PBEsol on r2SCAN geometries predicts that Os diffusion via vacancies in cubic ZrN (zirconium nitride) (space group Fm3̄m) (Zr-site substitutional–vacancy pair, vacancy also on the Zr site) (remark: not checked against measurements; a structure wasn't relaxed in its final electronic state) has a solute-vacancy binding energy (positive if they attract) of 0.40 eV.
r2SCAN gives Bi diffusion via vacancies in tetragonal Ti₂CN (space group I4₁/amd) (ordered alloy, substitutional on the Ti site, paired with a Ti vacancy) (remark: not checked against measurements) a solute-vacancy binding energy (positive if they attract) of 0.43 eV.
RPBE on r2SCAN geometries predicts that Ir diffusion via vacancies in cubic CoSi₂ (cobalt disilicide) (space group Fm3̄m) (starting from Ir_Si + V_Si, lowest-energy pair with Ir moved to the Co site) (remark: not checked against measurements; the host rearranges differently round the pair and the lone vacancy) has a solute-vacancy binding energy (positive if they attract) of 0.53 eV.
RPBE on r2SCAN geometries predicts that Li diffusion via vacancies in hexagonal TaN (tantalum nitride) (space group P6̄m2) (Ta-site substitutional–vacancy pair, vacancy also on the Ta site) (remark: not checked against measurements; a structure wasn't relaxed in its final electronic state) has a solute-vacancy binding energy (positive if they attract) of 0.75 eV.
PBEsol on r2SCAN geometries predicts that Li migration by the vacancy mechanism in RhAl (space group Pm-3m) (on Rh's site, paired with a vacancy of Rh) (remark: not checked against measurements) has a solute-vacancy binding energy (positive if they attract) of 0.06 eV.
RPBE on r2SCAN geometries gives Li migration by the vacancy mechanism in Ti3SiC2 (space group P63/mmc) (on Si's site, paired with a vacancy of Si) (remark: not checked against measurements) a solute-vacancy binding energy (positive if they attract) of -0.02 eV.
PBEsol on r2SCAN geometries predicts that Cd diffusion via vacancies in hexagonal TaB₂ (tantalum diboride) (space group P6/mmm) (Ta-site substitutional–vacancy pair, vacancy also on the Ta site) (remark: not checked against measurements; a structure wasn't relaxed in its final electronic state) has a solute-vacancy binding energy (positive if they attract) of 0.04 eV.
RPBE on r2SCAN geometries gives Nb diffusion via vacancies in tetragonal Al₃Ru₂ (space group I4/mmm) (Al-site substitutional–vacancy pair, vacancy also on the Al site) (remark: not checked against measurements; a lower, disordered structure isn't counted) a solute-vacancy binding energy (positive if they attract) of 0.06 eV.
r2SCAN predicts that Pd migration by the vacancy mechanism in TaSi2 (space group P6222) (on Si's site, paired with a vacancy of Si) (remark: not checked against measurements) has a solute-vacancy binding energy (positive if they attract) of 0.00 eV.
RPBE on r2SCAN geometries gives Au diffusion via vacancies in cubic HfC (hafnium carbide) (space group Fm3̄m) (C-site substitutional–vacancy pair, vacancy also on the C site) (remark: not checked against measurements) a solute-vacancy binding energy (positive if they attract) of 0.16 eV.
RPBE on r2SCAN geometries predicts that Hf diffusion via vacancies in hexagonal MoC (molybdenum monocarbide) (space group P6̄m2) (Mo-site substitutional–vacancy pair, vacancy also on the Mo site) (remark: not checked against measurements) has a solute-vacancy binding energy (positive if they attract) of 0.43 eV.
PBEsol on r2SCAN geometries gives vanadium diffusion via vacancies in orthorhombic MoN (molybdenum mononitride) (space group Pnma) (on the Mo site, paired with a V_Mo, axes b < c < a) (remark: not checked against measurements; the perfect host can distort, which makes this less sure) a solute-vacancy binding energy (positive if they attract) of -0.03 eV.
PBEsol on r2SCAN geometries gives In diffusion via vacancies in cubic TiRu (space group Pm3̄m) (Ru-site substitutional–vacancy pair, vacancy also on the Ru site) (remark: not checked against measurements; a structure wasn't relaxed in its final electronic state) a solute-vacancy binding energy (positive if they attract) of 0.08 eV.
optB86b-vdW on r2SCAN geometries predicts that Pd migration by the vacancy mechanism in TiTaN2 (space group I41/amd) (an ordered alloy, on N's site, paired with a vacancy of N) (remark: not checked against measurements) has a solute-vacancy binding energy (positive if they attract) of 0.51 eV.
PBEsol on r2SCAN geometries gives Rh migration by the vacancy mechanism in TiAl3 (space group I4/mmm) (starting from Rh on Al's site and a vacancy of Al, whose lowest pair has Rh moved to Ti's site) (remark: not checked against measurements; the host rearranges differently round the pair and the lone vacancy) a solute-vacancy binding energy (positive if they attract) of 0.55 eV.
r2SCAN predicts that Pt migration by the vacancy mechanism in ZrB2 (space group P6/mmm) (on Zr's site, paired with a vacancy of Zr) (remark: not checked against measurements; may not be converged with the cell's size) has a solute-vacancy binding energy (positive if they attract) of 0.45 eV.
optB86b-vdW on r2SCAN geometries predicts that Mo migration by the vacancy mechanism in PtAl2 (space group Fm-3m) (on Al's site, paired with a vacancy of Al) (remark: not checked against measurements) has a solute-vacancy binding energy (positive if they attract) of 0.12 eV.
RPBE on r2SCAN geometries gives Bi migration by the vacancy mechanism in IrSi (space group Pnma) (on Si's site, paired with a vacancy of Si, axes b < a < c) (remark: not checked against measurements) a solute-vacancy binding energy (positive if they attract) of 0.68 eV.
r2SCAN predicts that Be migration by the vacancy mechanism in Al3Sc (space group Pm-3m) (on Al's site, paired with a vacancy of Al) (remark: not checked against measurements) has a solute-vacancy binding energy (positive if they attract) of -0.05 eV.
optB86b-vdW on r2SCAN geometries predicts that Nb diffusion via vacancies in cubic RuSi (ruthenium monosilicide) (space group Pm3̄m) (Ru-site substitutional–vacancy pair, vacancy also on the Ru site) (remark: not checked against measurements; may not be converged with the cell's size) has a solute-vacancy binding energy (positive if they attract) of -0.06 eV.
PBEsol on r2SCAN geometries predicts that Zr diffusion via vacancies in trigonal Al₃Ni₂ (space group P3̄m1) (Ni-site substitutional–vacancy pair, vacancy also on the Ni site) (remark: not checked against measurements; a lower resting form in this method isn't counted; the host rearranges differently round the pair and the lone vacancy; in the lowest pair an atom of Al has filled the Ni vacancy and left its own site empty) has a solute-vacancy binding energy (positive if they attract) of 0.36 eV.
RPBE on r2SCAN geometries gives Ti diffusion via vacancies in cubic AlSc (space group Pm3̄m) (Al-site substitutional–vacancy pair, vacancy also on the Al site) (remark: not checked against measurements) a solute-vacancy binding energy (positive if they attract) of -0.05 eV.
PBEsol on r2SCAN geometries predicts that Mg diffusion via vacancies in cubic AlIr (space group Pm3̄m) (Al-site substitutional–vacancy pair, vacancy also on the Al site) (remark: not checked against measurements) has a solute-vacancy binding energy (positive if they attract) of -0.12 eV.
PBEsol on r2SCAN geometries predicts that Nb diffusion via vacancies in cubic RuAl (ruthenium aluminide) (space group Pm3̄m) (Al-site substitutional–vacancy pair, vacancy also on the Al site) (remark: not checked against measurements; the vacancy wasn't relaxed in its final electronic state; in the lowest pair an atom of Ru has filled the Al vacancy and left its own site empty) has a solute-vacancy binding energy (positive if they attract) of -0.05 eV.
optB86b-vdW on r2SCAN geometries gives Be diffusion via vacancies in hexagonal VN (vanadium nitride) (space group P6̄m2) (replacing vanadium, with a vanadium-site vacancy as its partner) (remark: not checked against measurements; a structure wasn't relaxed in its final electronic state) a solute-vacancy binding energy (positive if they attract) of 1.17 eV.
RPBE on r2SCAN geometries gives Ni migration by the vacancy mechanism in NbSi2 (space group P6222) (on Si's site, paired with a vacancy of Si) (remark: not checked against measurements) a solute-vacancy binding energy (positive if they attract) of -0.02 eV.
optB86b-vdW on r2SCAN geometries gives Os diffusion via vacancies in hexagonal TiB₂ (titanium diboride) (space group P6/mmm) (Ti-site substitutional–vacancy pair, vacancy also on the Ti site) (remark: not checked against measurements; may not be converged with the cell's size) a solute-vacancy binding energy (positive if they attract) of 0.90 eV.
PBEsol on r2SCAN geometries predicts that V migration by the vacancy mechanism in AuAl2 (space group Fm-3m) (on Al's site, paired with a vacancy of Al) (remark: not checked against measurements) has a solute-vacancy binding energy (positive if they attract) of 0.34 eV.